{"formula": "α-cristobalite SiO2(101) with a single-silanol density of 4.9 nm⁻²", "case": "band of the O-H stretch of hydrogen-bonded OH bonded to Si (one mode per cell) at the reacting site before the step Hf-O-H* + Hf(NMe2)4 → Hf-O-Hf(NMe2)3* + HNMe2 (earlier: HfCl4 binds at O-H and loses Cl as HCl, then H2O replaces the grafted group's Cl with OH, releasing HCl (three times)), 1.6 nm² surface cell", "xc": "r2SCAN+rVV10", "mean length of the stretching bonds [Å]": 0.982, "Cartesian force constant between the bond's two atoms (along the bond) [eV/Å²]": 39.9, "hydrogen-bond length from H to O [Å]": 1.77}
{"formula": "baddeleyite-type hafnium oxide", "case": "N(O)–Sn(Hf) complex, charge 0, spin 1/2, on the O site with 3 Hf at a mean 2.08 Å, about C1 symmetry, nucleus: O with 3 Hf at 2.04 to 2.15 Å, 2.75 Å from the atom with the most spin", "xc": "DD-PBE0 on HSE06 geometries", "remark": "this charge is never the stable one", "isotropic ¹⁷O hyperfine coupling a [MHz]": -13.1, "axial ¹⁷O hyperfine coupling b (A∥ = a + 2b) [MHz]": -6.26, "quadrupole coupling eQVzz/h of ¹⁷O [MHz]": 0.96, "net spin on the atom (in its Voronoi cell) [electrons]": 0.037}
{"formula": "glassy Ga2O3", "case": "O atom (bonded to 3 Ga; 3.10 Å from the defect) at an O vacancy (charge +2; the missing O was bonded to 3 Ga; nearest metals Ga at 2.2 Å, Ga at 2.5 Å, Ga at 2.5 Å, Ga at 3.0 Å and Ga at 3.6 Å)", "xc": "HSE06 on r2SCAN geometries", "remark": "such values missed their lab check; a learned potential made the glass", "quadrupole coupling C_Q of ¹⁷O [MHz]": 4.81}
{"formula": "oxidation of the Si-Si bond in the silicon cluster model SiH(SiH3)2-SiH3 by H2O2 in aqueous solution", "case": "[etchant] = 1 mol/L, no additional explicit waters, single-step oxidation", "xc": "ωB97M-V/C-PCM//B3LYP-D4", "remark": "this method missed its lab check", "Gibbs energy of the reactant complex relative to the separated reactants (25 °C) [kJ/mol]": 31.2, "Gibbs energy of the transition state relative to the separated reactants (2 Si-O bonds form, Si-Si breaks and O-O breaks, 25 °C) [kJ/mol]": 169.1, "Gibbs energy of the product complex relative to the separated reactants (25 °C) [kJ/mol]": -463.6}
{"formula": "bare W(110) surface", "case": "band of the S-C stretch of CH2 bonded to C and S (one mode per cell) at the reacting site after the step EtSH → SEt* + H* (EtSH dissociates at a bond to H), 1.1 nm² surface cell", "xc": "DFT (PBEsol)", "remark": "the product may have lower forms", "mean length of the stretching bonds [Å]": 1.845}
{"formula": "Pb-doped Si3Ge (P-4m2, 3.12% of Ge sites substituted, 3.8×10²⁰ cm⁻³)", "case": "ordered alloy, periodically repeated neutral dopants, lattice constants fixed at the undoped r2SCAN values, no SOC", "xc": "HSE06 on r2SCAN geometries", "remark": "this method missed its lab check", "calculated change in the band gap on doping (between the host-like band edges) [eV]": -0.059}
{"formula": "W monomer on Ta(110) with a quarter of the first-layer atoms replaced by Mo", "xc": "r2SCAN+rVV10", "remark": "the added element's arrangement is assumed", "distance to the nearest Mo atom (at its lowest site) [Å]": 2.36, "height above the clean surface's outermost atom (at its lowest site) [Å]": 1.63, "Bader charge (at its lowest site) [e]": -0.54, "magnitude of its Hirshfeld spin moment (at its lowest site) [μB]": 0.00}
{"formula": "bare InP(110)", "case": "surface In atom (bonded to 3 P, and to N of the adsorbate; 0.1 Å below the adsorbate-free surface's top heavy atom) beside the adsorbed product of the step Ti(NMe2)4 → Ti(NMe2)3* + NMe2*, coverage 0.68 per nm²", "xc": "r2SCAN ΔSCF on r2SCAN+rVV10 geometries", "remark": "its lab check passed, but had no case like this; its calibration, in a metal, may not carry over; the product may have lower forms", "core-level In 3d5/2 binding energy (from the vacuum level of the adsorbate-free surface, calibrated to one measured line) [eV]": 448.92}
{"formula": "γ-InSe (R3m) doped with Zn on 3.12% of the In sites (5.3×10²⁰ cm⁻³)", "case": "bulk layered crystal, periodic neutral dopants, site beside 3 Se and 1 In (lower half of its layer, along z), undoped r2SCAN+rVV10 lattice, site symmetry 3m, no SOC", "xc": "LAK on r2SCAN+rVV10 geometries", "remark": "the same calculation in HSE06 missed its lab check; another form is close in energy, and other methods may prefer it", "optical effective mass along c (undoped host with as many holes in rigid bands) [m_e]": 0.254, "optical effective mass perpendicular to c (undoped host with as many holes in rigid bands) [m_e]": 1.41}
{"formula": "near-interface O vacancy in Si4O5N2/Si(001)", "case": "1.3 Å into the Si from interface 2, total charge 0, reaction: Si-Si + H2 → Si-H + H-Si", "xc": "r2SCAN+rVV10", "remark": "one path at one site in one model; not checked against measurements", "forward barrier [eV]": 0.99, "reverse barrier [eV]": 1.42, "reaction energy (final less initial state) [eV]": -0.43}
{"formula": "a free-standing (10-10) film of 4 cation layers cut from hexagonal (P-3m1) La2O3", "case": "indexed on a 3.9 × 3.9 × 6.1 Å cell, 2×1 cell, with 2 H2O taken up on each face per 48 Å² cell", "xc": "one-shot HSE06 on r2SCAN+rVV10 orbitals and geometries", "remark": "not checked against measurements", "energy relative to the bulk hexagonal (P-3m1) phase and free H2O at 0 K [meV per cation]": -23.9}
{"formula": "Co(CO)2(NO)(ads) → Co(CO)2(ads) + NO(ads) on Co(0001)", "xc": "RPBE//rev-vdW-DF2", "remark": "a ligand is bound by another atom than usual", "activation barrier from the adsorbed reactant [eV]": 0.03}
{"formula": "the reaction CH3CH2OH* → CH2CH2OH* + H* on Ir(111) precovered with 1.9 (Cp) per nm²", "case": "1.61 nm² cell", "xc": "RPBE//rev-vdW-DF2", "remark": "the layer has a lower arrangement that the search missed; it binds differently on the clean surface; the clean surface's cell may differ in width", "energy of the transition state less that on the clean surface, both relative to the gas [eV]": 0.47}
{"formula": "Pb adatom on a free-standing 1T-TiS2 monolayer containing a single top-layer S vacancy", "xc": "HSE06+rVV10 on r2SCAN+rVV10 geometries", "remark": "the same calculation in r2SCAN+rVV10 missed its lab check", "binding energy (at its deepest site, against the free atom, positive if bound) [eV]": 3.06, "energy relative to the free atom (at the transition state for passing through) [eV]": 0.49, "energy relative to an adatom on the pristine sheet (at its deepest site) [eV]": -0.04, "energy relative to an adatom on the pristine sheet (at the transition state for passing through) [eV]": 3.51}
{"formula": "amorphous In-Ga oxide (In:Ga = 1:5)", "case": "O atom (bonded to 1 In and 2 Ga; 3.59 Å from the defect) at interstitial H (charge -1; as a hydroxyl; nearest metals Ga at 2.2 Å, Ga at 2.3 Å, In at 2.7 Å, Ga at 3.3 Å and Ga at 3.6 Å)", "xc": "r2SCAN meta-GGA", "remark": "such values missed their lab check; a learned potential made the glass; the structure isn't a minimum in HSE06; it may ionize in a larger cell; metals trap two of the electrons, and in HSE06 such forms are almost never as stable as charge +1", "quadrupole coupling C_Q of ¹⁷O [MHz]": 5.32, "field-gradient asymmetry η": 0.48}
{"formula": "Si atom occupying an Zr site in amorphous Ru50Zr50", "case": "arithmetic mean over sites", "xc": "RPBE on r2SCAN geometries", "remark": "the same calculation in r2SCAN missed its lab check; a learned potential made the glass; only 1 site gave a value; sites were chosen for an easy hop of the host's atom", "activation energy of the vacancy hop relative to Zr's own (barrier difference less binding) [eV]": -0.13}
{"formula": "(2×1)-reconstructed Si0.5Ge0.5(100) surface with every dimer atom capped by a single H, after adsorbing 6.5 × 10¹⁴ O atoms/cm²", "case": "1.23 nm² supercell", "xc": "r2SCAN+rVV10", "remark": "a rebuilt layer, which a real surface needn't reach; one random arrangement of the alloy", "mean Bader charge before the modification (lifted surface Si bonded to 1 O of the added atoms) [e]": 0.85, "mean Bader charge after the modification (lifted surface Si bonded to 1 O of the added atoms) [e]": 2.40}
{"formula": "zinc oxide", "case": "Ga(Zn)–V(O) complex, spin-polarized, total moment 0 μB at charge state +3 and 1 μB at charge state +2, not the lowest-energy structure but a metastable one at charge state +2", "xc": "HSE06 + one-dimensional multiphonon theory", "remark": "one charge is never the lowest (negative U); the pair isn't bound at some charges; other routes probably dominate; the repulsion is overstated; such values missed their lab check badly, and real capture can be far faster", "direct multiphonon capture cross-section at 300 K (hole capture at charge +2) [cm²]": 1.3e-24, "direct multiphonon capture cross-section at 450 K (hole capture at charge +2) [cm²]": 1.2e-23, "direct multiphonon capture coefficient at 300 K (hole capture at charge +2) [cm³/s]": 1.2e-17}
{"formula": "amorphous Al2O3 with 7.2 F per nm²", "case": "surface Al atom (bonded to 4 O and F; 6.3 Å below the adsorbate-free surface's top heavy atom) beside intact adsorbed MgCp2, coverage 0.90 per nm²", "xc": "r2SCAN+rVV10", "remark": "one small patch, and a learned potential made the glass; the surface is metastable, as it has a lower form; partly dissociated, with a bond stretched by over 18%; a bond of the surface opens", "shortest bond length Al-O [Å]": 1.78, "longest bond length Al-O [Å]": 1.80, "bond length Al-F [Å]": 2.06}
{"formula": "monoclinic zirconia", "case": "Zn(Zr), spin-polarized, total moment 1 μB at charge state -1 and 0 μB at charge state -2", "xc": "HSE06 hybrid DFT", "remark": "one charge is never the lowest (negative U)", "mass-weighted displacement ΔQ between the charge states (-1/-2) [amu^½ Å]": 3.00, "largest displacement of an atom between the charge states (-1/-2) [Å]": 0.27}
{"formula": "aqueous cleavage of the Ge-O bond of Ge(OH)3-OSiH3 (a cluster model of SiGe's oxide) by oxalic acid", "case": "3 extra explicit H2O, [etchant] = 1 M, associative pathway", "xc": "ωB97M-V/SMD//B3LYP-D4", "remark": "this method missed its lab check", "electronic energy of the sixth intermediate relative to the separated reactants (adduct) [kJ/mol]": -44.8, "electronic energy of the seventh transition state relative to the separated reactants (Ge-O breaks) [kJ/mol]": -43.3, "electronic energy of the product complex relative to the separated reactants [kJ/mol]": -55.5}
{"formula": "H-terminated Ge(110) (one H per surface Ge atom)", "case": "etch step (*Ge)(*GeH)2Ge(OH) + H2O(g) + H2O(g) → (*Ge)(*GeH)Ge(OH)2 + *GeH2 + H2O(g) (H2O breaking the Ge-Ge chain bond, with a second H2O as the proton's relay), cell area 1.36 nm²", "xc": "transition-state theory on HSE06-D3(BJ)//r2SCAN+rVV10", "remark": "r2SCAN+rVV10 missed its lab check on barriers; a lower path may exist", "log10 of the rate constant of crossing the barrier in s⁻¹ (from the adsorbed state, 25 °C)": -28.2, "log10 of the rate constant of crossing the barrier in s⁻¹ (from the adsorbed state, 250 °C)": -11.3, "log10 of the rate constant of crossing the barrier in s⁻¹ (from the adsorbed state, 600 °C)": -2.3}
{"formula": "platinum dialuminide", "sg": "Fm-3m, No. 225", "case": "vacancy-mediated In diffusion, substituting for Al, as a complex with a vacant Al site", "xc": "r2SCAN meta-GGA", "Bader charge of In (at the transition state) [e]": 0.63, "magnetic moment of In (at the transition state) [μB]": 0, "relaxation volume (at the transition state) [Å³]": 3.4, "shortest In-Pt distance (at the transition state) [Å]": 2.65, "shortest In-Al distance (at the transition state) [Å]": 2.98}
{"formula": "molybdenum phosphide", "sg": "P-6m2, No. 187", "case": "Sn interstitial migration", "xc": "RPBE on r2SCAN geometries", "remark": "not checked against measurements", "migration barrier (within the (001) plane) [eV]": 3.18, "migration barrier (in all three dimensions) [eV]": 3.25, "solution energy at the highest saddle (against bulk Sn) [eV]": 10.47, "energy of the true interstitial above the lowest form, where it takes a host atom's site [eV]": 2.79, "migration barrier as a true interstitial, never resting on a host atom's site [eV]": 0.46}